DFT results

Pb4SnS5 (space group R-3m) / SOGGA / heat of formation -0.51 eV atom⁻¹
Ru4PtCu3Al8 (space group Amm2) / optPBE-vdW / heat of formation -0.59 eV atom⁻¹
Ca3Cu7MgZn (space group R-3m), ordered R-3m structure with 100% unlike-atom pairs / vdW-DF3-opt1 (remark: doubtful: it includes the strain energy of another functional's geometry) / heat of formation -0.15 eV atom⁻¹
Cd2HgSe3 (space group I4/mmm) / SevenNet-l3i5 (machine-learned potential) / heat of formation -0.33 eV atom⁻¹
NbIrSi (space group F-43m) / RPA@r²SCAN / heat of formation -0.70 eV atom⁻¹
Zn2ScPN4 (space group I-4) / optB88-vdW / heat of formation -1.09 eV atom⁻¹
Pb3BeS4 (space group P4/mmm) / DFT (PBEsol) / heat of formation -0.40 eV atom⁻¹
Ta4C3P (space group R-3m) / PET-OMat-S (machine-learned potential) / heat of formation -0.61 eV atom⁻¹